m-HfO₂(1̄11) with surface hydroxyls present as bridging OH (2.3 nm⁻²) and terminal OH (2.3 nm⁻²), reaction O-H* + MoF6 → O-MoF5* + HF (with that O pulled off the surface), 1.31 nm² of surface per supercell / ωB97M-V//r2SCAN+rVV10 (remark: not checked against measurements; the gaseous product is hardly bound there) / reaction energy (from the separated reactants to the adsorbed products): -2.40 eV
bare (110) face of molybdenum, reaction MoO2Cl2 → MoO2Cl2* (between the inhibitors) at a full inhibitor layer of CF3C2H4SH (bound by CF3C2H4SH → C3H4SF3* + ½ H2; 5.9 per nm²), 1.54 nm² of surface per supercell / rev-vdW-DF2//r2SCAN+rVV10 (remark: not checked against measurements; other bonds change too; the inhibitors move aside, over an unknown barrier) / reaction energy (from the separated reactants to the adsorbed products): -1.88 eV
bare (111) face of copper, tricarbonyl(trimethylenemethane)ruthenium adsorbed on a full inhibitor layer of p-toluidine (bound by toluidine → C7H8N* + ½ H2; 4.0 per nm²), less one molecule per cell,, A = 1.48 nm², P = 10 Pa / transition-state theory on r2SCAN+rVV10 (remark: not checked against measurements; with estimated vibrations) / log10 of the equilibrium fractional coverage by the intact molecule, ignoring reactions (250 °C): -8.4
amorphous Si₃N₄ with 4.3×10¹⁴ cm⁻² NH₂ and 4.3×10¹⁴ cm⁻² NH, reaction Ru(tmm)(CO)3 → Ru(tmm)(CO)2* + CO (Ru(tmm)(CO)3 = tricarbonyl(trimethylenemethane)ruthenium) at a full inhibitor layer of octylphosphonic acid (bound by OctPO3H2 + NH2* → PC8H18O3* + NH3; 4.3 per nm²), less one molecule per cell,, A = 1.16 nm², P = 10 Pa / transition-state theory on optB88-vdW//r2SCAN+rVV10 (remark: not checked against measurements; a lower path may exist; a structure isn't fully relaxed; energies may be too low, as the slab itself rearranged; from a constrained structure, not a true saddle; its edge-sharing tetrahedra may be unusually reactive; one patch of a glass that a learned potential made; the reference layer relaxed to a lower form; the slab has a lower form; with estimated vibrations) / log10 of the rate constant of the reaction from the adsorbed state in s⁻¹ (250 °C): -53.6
native oxide of tungsten, modeled as amorphous WO₃ with 4.1 OH per nm², reaction [C4H9O3P]H* + HfCl4 → [C4H9O3P]HfCl3* + HCl at a full inhibitor layer of butylphosphonic acid (bound by BuPO3H2 + OH* → PC4H10O3* + H2O; 1.4 per nm²), A = 1.46 nm², P = 10 Pa / transition-state theory on r2SCAN+rVV10 (remark: not checked against measurements; an unconfirmed saddle; one patch of a glass that a learned potential made; with estimated vibrations) / Arrhenius activation energy of the reaction from the adsorbed state (250 °C): 0.42 eV / log10 of the prefactor of the reaction from the adsorbed state in s⁻¹ (250 °C): 13.0 / log10 of the rate constant of the reaction from the adsorbed state in s⁻¹ (250 °C): 8.9 / log10 of the reaction probability per collision (250 °C): 0.0
clean TiN(100), reaction GaMe3 → GaMe2* + Me* (GaMe3 = trimethylgallium) at a full inhibitor layer of aniline (bound by aniline → C6H6N* + ½ H2; 4.5 per nm²), A = 1.78 nm², P = 10 Pa / transition-state theory on r2SCAN+rVV10 (remark: not checked against measurements; from a constrained structure, not a true saddle; with estimated vibrations) / log10 of the prefactor of the reaction from the adsorbed state in s⁻¹ (250 °C): 10.6 / log10 of the rate constant of the reaction from the adsorbed state in s⁻¹ (250 °C): -9.3
hexagonal-phase La₂O₃(0001) hydroxylated to 10.0 OH groups/nm², reaction [C4H9S]* + MoCl5 → Cl* + [C4H9S]MoCl4 at a full inhibitor layer of butanethiol (bound by BuSH + OH* → C4H9S* + H2O; 5.8 per nm²), 1.20 nm² of surface per supercell / HSE06-D3(BJ)//r2SCAN+rVV10 (remark: not checked against measurements; a higher saddle may lie on the way; an unconfirmed saddle; the slab has a lower form; the surface has many forms, and lower ones may exist) / transition-state energy (relative to the separated reactants): 1.90 eV
bare (111) face of rhodium, reaction Ru(EtCp)2 → Ru(EtCp)* + EtCp* (Ru(EtCp)2 = bis(ethylcyclopentadienyl)ruthenium), A = 0.99 nm², P = 10 Pa / transition-state theory on optB88-vdW//r2SCAN+rVV10 (remark: r2SCAN+rVV10 missed its lab check on sticking probabilities; a higher saddle may lie on the way; crowded by its periodic images; its electronic state is in doubt; r2SCAN+rVV10's magnetism here may be an artefact) / log10 of the reverse rate constant in s⁻¹ (250 °C): 4.6 / log10 of the reaction probability per collision (250 °C): 0.0
H-terminated Si₀.₅Ge₀.₅(100)-(2×1) (one H per dimer atom), reaction Si-H* + MoOCl4 → Si-Cl* + MoHOCl3, 1.22 nm² of surface per supercell / r2SCAN+rVV10 (remark: one random arrangement of the alloy) / Si-Cl distance at the transition state (a bond that the reaction forms): 2.22 Å / Mo-H distance at the transition state (a bond that the reaction forms): 1.76 Å / Si-H distance at the transition state (a bond that the reaction breaks): 1.95 Å / lower bound on the transition state's imaginary frequency: 45 cm-1
bare (0001) face of ruthenium, reaction C6H18NSi2* → CH2* + C5H16NSi2* at a full inhibitor layer of hexamethyldisilazane (bound by SiMe3(NHSiMe3) → Si2C6H18N* + ½ H2; 1.9 per nm²), 1.57 nm² of surface per supercell / RPBE//r2SCAN+rVV10 (remark: r2SCAN+rVV10 missed its lab check on layers' densities and losses; the products may lie far above their lowest places) / reaction energy (to the adsorbed products): -0.21 eV
4H-SiC(0001) slab with every top-layer silicon atom terminated by one hydrogen atom, reaction RuO4 → RuO3(H)* + O(H)* (in which its Ru-O bond parts, with what it took from the surface in brackets), A = 0.98 nm², P = 10 Pa / transition-state theory on optB88-vdW//r2SCAN+rVV10 (remark: r2SCAN+rVV10 missed its lab check on sticking probabilities; a structure isn't fully relaxed; on the hexagonally stacked one of this polytype's two terraces) / log10 of the net rate per site in s⁻¹, ignoring competing reactions (150 °C): -8.5 / log10 of the net rate per site in s⁻¹, ignoring competing reactions (250 °C): -4.6 / log10 of the net rate per site in s⁻¹, ignoring competing reactions (350 °C): -1.9 / log10 of the net rate per site in s⁻¹, ignoring competing reactions (450 °C): -0.3
Co native oxide surface model: wurtzite CoO(0001), 5.7 OH/nm², all bridging, MoCl5 adsorbed on a full inhibitor layer of butylphosphonic acid (bound by BuPO3H2 → PC4H10O3* + H*; 2.8 per nm²), less one molecule per cell,, A = 1.40 nm², P = 10 Pa / transition-state theory on rev-vdW-DF2//r2SCAN+rVV10 (remark: not checked against measurements; its electronic state is in doubt; this method nearly closes the oxide's gap; with estimated vibrations) / log10 of the equilibrium fractional coverage by the intact molecule, ignoring reactions (400 °C): -1.9
amorphous MoO3 with 4.1 OH per nm² (a model of molybdenum's native oxide), carrying the product of Ru(cymene)(chd) → Ru(cymene)* + chd, reaction Ru(cymene)* + H2 → Ru(H2)* + cymene, A = 1.46 nm², P = 10 Pa / transition-state theory on rev-vdW-DF2//r2SCAN+rVV10 (remark: not checked against measurements; a lower path may exist; a structure isn't fully relaxed; from a constrained structure, not a true saddle; includes a rearrangement of the surface; its electronic state is in doubt; one patch of a glass that a learned potential made; the precursor's own reaction is doubtful; with estimated vibrations) / log10 of the net rate per site in s⁻¹, ignoring competing reactions (150 °C): -9.7 / log10 of the net rate per site in s⁻¹, ignoring competing reactions (250 °C): -7.1 / log10 of the net rate per site in s⁻¹, ignoring competing reactions (350 °C): -5.3 / log10 of the net rate per site in s⁻¹, ignoring competing reactions (450 °C): -4.0
bare amorphous Al₂O₃ surface, reaction Ru(tmm)(CO)3 → Ru(tmm)(CO)2* + CO (Ru(tmm)(CO)3 = tricarbonyl(trimethylenemethane)ruthenium) at a full inhibitor layer of aniline (bound by aniline → C6H6N* + H*; 2.7 per nm²), less one molecule per cell,, 1.11 nm² of surface per supercell / HSE06-D3(BJ)//r2SCAN+rVV10 (remark: not checked against measurements; one patch of a glass that a learned potential made) / reaction energy (from the separated reactants to the adsorbed products): 0.84 eV / reaction energy (from the separated reactants to the separated products): 0.57 eV
bare (0001) face of cobalt, reaction MoCl5 → MoCl4* + Cl* at a full inhibitor layer of ethanol (bound by EtOH → C2H5O* + ½ H2; 5.4 per nm²), 1.47 nm² of surface per supercell / rev-vdW-DF2//r2SCAN+rVV10 (remark: not checked against measurements; from a constrained structure, not a true saddle; the top may be a constrained point on the way into the layer) / transition-state energy (relative to the separated reactants): -1.05 eV
amorphous Si₂N₂O slab bearing NH₂ (1.7 nm⁻²), OH (3.4 nm⁻²) and NH (3.4 nm⁻²), reaction N-H* + RuCp2 → N-Ru(C5H5)* + CpH (RuCp2 = bis(cyclopentadienyl)ruthenium), 1.18 nm² of surface per supercell / HSE06-D3(BJ)//r2SCAN+rVV10 (remark: r2SCAN+rVV10 missed its lab check on barriers; its edge-sharing tetrahedra may be unusually reactive; one patch of a glass that a learned potential made; the slab has a lower form) / activation barrier (from the adsorbed state): 2.59 eV / transition-state energy (relative to the separated reactants): 1.73 eV